Simulation summary

At the DFT-r2SCAN level, a Zn atom (bonded to 3 O; 3.50 Å from the defect) at an O vacancy (charge 0; the missing O was bonded to 1 In and 2 Ga; nearest metals Ga at 1.5 Å, In at 1.9 Å, Ga at 2.7 Å, Zn at 3.2 Å and Zn at 3.3 Å) in InGaZnO4 (amorphous, low density, 4.75 g/cm³) (remark: not checked against measurements; a learned potential made the glass; with the core hole its sign may differ) shows an initial-state Zn 1s binding-energy shift (relative to its element's mean in the defect-free film) of 0.65 eV and an initial-state Zn 1s binding-energy shift (relative to the same atom without the defect) of -0.10 eV.